butanal adsorbed on amorphous Si2N2O with 1.7 NH2, 3.4 OH and 3.4 NH per nm², coverage 0.85 per nm², intact by rev-vdW-DF2//r²SCAN+rVV10 (remark: not checked against measurements; one small patch, and a learned potential made the glass; the surface is metastable, as it has a lower form) → adsorption energy E<sub>ads</sub> (negative = exothermic) -1.21 eV
H-passivated Si(001)-(2×1), reaction SiH3(g) + H* → SiH4(g) (abstraction by a radical) at a surface Si atom, 2.36 nm² cell by ωB97M-V//r²SCAN+rVV10 (remark: not checked against measurements) → binding energy before reaction (negative if bound) -0.27 eV, E(separated products) − E(separated reactants) -0.48 eV, reaction energy from separated reactants to adsorbed products, before desorption -0.77 eV, E<sub>des</sub> of the gaseous product 0.30 eV
the gas-phase dissociative ionization e⁻ + GaMe3(PH3) → GaMe3 + PH3⁺ + 2 e⁻ by PBE0-D3(BJ)//ωB97X-D3(BJ) (remark: not checked against measurements) → reaction threshold energy from thermochemistry at 0 K 10.05 eV
SiOCH, modeled as methylated amorphous SiO<sub>2</sub> with 2.8 Si-CH<sub>3</sub> and 1.4 OH per nm², reaction Ru(dmbd)(CO)3 → Ru(dmbd)(CO)2* + CO (Ru(dmbd)(CO)3 = tricarbonyl(2,3-dimethylbutadiene)ruthenium), 1.45 nm² cell, gas at 10 Pa by transition-state theory on HSE06-D3(BJ)//r²SCAN+rVV10 (remark: r2SCAN+rVV10 missed its lab check on sticking probabilities; one patch of a glass that a learned potential made; the slab may have a lower form) → log10 of the net turnover frequency in s⁻¹ at 150 °C, neglecting competing reactions -13.6, log10 of the net turnover frequency in s⁻¹ at 250 °C, neglecting competing reactions -11.3, log10 of the net turnover frequency in s⁻¹ at 350 °C, neglecting competing reactions -9.7, log10 of the net turnover frequency in s⁻¹ at 450 °C, neglecting competing reactions -8.6
iPrOH adsorbed on bare monoclinic HfO2(-111), coverage 0.76 per nm², intact by r²SCAN+rVV10 → adsorption energy E<sub>ads</sub> (negative = exothermic) -1.67 eV
gaseous [(LiBr)2]⁻, doublet, rearranged, anion of: lithium bromide dimer by ωB97X-D3(BJ) → energy of zero-point vibrations 0.088 eV
InGaZnO<sub>4</sub> (amorphous), O atom (neighbours Ga at 1.84 Å (which has 3 O), In at 2.06 Å (5 O), In at 2.11 Å (6 O); 2.64 Å from the defect) at an O vacancy (charge +1; the missing O was bonded to 1 In, 2 Ga and 1 Zn; nearest metals Ga at 1.8 Å, Zn at 2.1 Å, In at 2.3 Å, Ga at 2.3 Å and Ga at 3.4 Å) by r2SCAN (remark: a learned potential made the glass; it may ionize in a larger cell; this form is never the stable one in HSE06) → s-orbital spin population in the atom's PAW sphere 0.005 electrons, spin-up minus spin-down p occupancy of the atom's PAW sphere 0.042 electrons
β-Si<sub>3</sub>N<sub>4</sub>(0001) terminated with 6.0 NH<sub>2</sub>/nm² and 6.0 NH/nm², etch step (*N)2(*NH)SiF + COF2(g) → (*N)2SiF2 + *NH(COF) (COF2 breaking the Si-N back bond (to *NH)), 1.50 nm² cell by RPBE//r²SCAN+rVV10 (remark: r2SCAN+rVV10 missed its lab check on barriers) → intrinsic activation energy (relative to the adsorbed reactant) 3.31 eV, energy of the TS referenced to the separated reactants 3.35 eV, activation energy of the reverse reaction 0.47 eV, largest cumulative energy rise between any state and a later one on the reaction pathway 3.35 eV
germanium-I, substitutional gold (AuGe), net spin 0 μB at charge +1 and 1 μB at charge 0 by DD-r²SCAN + one-dimensional multiphonon theory with HSE06 coupling (remark: the spin is unsure; the carrier changes its orbital on the way; depends on the cell's size; such values missed their lab check badly, and real capture can be far faster) → direct multiphonon-emission cross section for valence-band hole capture at 300 K, q = 0 3.1e-14 cm²
Be and Hf co-doped wurtzite AlN (4.17% and 4.17% of cation sites, respectively), stress-free, one quasi-random Al44Be2Hf2N48 cell, single domain by PBEsol (remark: not checked against measurements) → elastic stiffness constant C<sub>11</sub> 360 GPa, elastic stiffness constant C<sub>12</sub> 136 GPa, elastic stiffness constant C<sub>13</sub> 113 GPa, elastic stiffness constant C<sub>33</sub> 325 GPa, elastic stiffness constant C<sub>44</sub> 107 GPa
Σ5 (210)[001] symmetrical tilt grain boundary of CsCl-type NiAl with interstitial fluorine, 1.36 solute atoms per nm² by r2SCAN → shortest F–Al interatomic distance 1.90 Å, F solute Bader net charge -1.09 e, expansion normal to the boundary relative to the clean boundary 0.11 Å
aqueous HF/acetic acid etch step that breaks the Ge-Si bond of the SiGe model cluster Ge(SiH<sub>3</sub>)(OH)<sub>2</sub>-SiH<sub>3</sub>, 3 further explicit waters, etchant at 1 mol/L, its parts already together, an alternative to the lowest path found, associative path by PBE0-D3(BJ)/SMD//B3LYP-D4 (remark: this method missed its lab check; rough, as a constrained structure stands in for a saddle; ωB97M-V's barriers for Ge and SiGe are far above those from measured etch rates) → overall free-energy barrier ΔG‡ (25 °C, largest climb from the reactants or any earlier minimum) 143.6 kJ/mol
otherwise H-covered 4H-SiC(0001) with bilayer steps, reaction SiCl4(g) → SiCl3* + Cl* (dissociative adsorption; SiCl3 goes to the Si atom and Cl to the C atom) at an atom of a step's edge and a top atom bonded to it (bare C and bare Si), 2.62 nm² cell by ωB97M-V//r²SCAN+rVV10 (remark: not checked against measurements) → binding energy before reaction (negative if bound) -0.65 eV, ΔE<sub>rxn</sub> from the separated reactants to the product -1.01 eV
zinc-blende Si<sub>0.5</sub>Ge<sub>0.5</sub>, germanium–silicon divacancy (VGe–VSi), an ordered alloy, charge -3, spin 1/2, about C1 symmetry, nucleus: Ge with 3 Si at 2.43 to 2.45 Å, 3.3 Å from the atom with the most spin by r²SCAN on HSE06 geometries (remark: sensitive to the k-mesh) → Voronoi spin population of the atom 0.024 electrons
perovskite PbZrO3, stress-free, space group R3c by r²SCAN+rVV10 (remark: not checked against measurements) → ECoN(Zr) 5.8, maximum deviation of zirconium from its ideal crystallographic position 0.22 Å, maximum deviation of oxygen from its ideal crystallographic position 0.29 Å
CrS<sub>3</sub> → CrS<sub>2</sub> + S (gas phase) by CCSD(T)//ωB97X-D3(BJ) (remark: not checked against measurements; some of this molecule's thresholds have a large triples correction) → BDE(0 K) 3.44 eV